DFT results

With r²SCAN on HSE06 geometries, we obtain for P on O's site in MgO (Fm-3m) (charge 0, spin 1/2, about D3d symmetry, nucleus: Mg with 5 O at 1.95 to 2.18 Å and 1 P at 2.31 Å, 2.31 Å from the atom with the most spin, mean of 6 alike) a quadrupole coupling eQVzz/h of ²⁵Mg of -12.4 MHz and a net spin on the atom (in its Voronoi cell) of 0.024 electrons.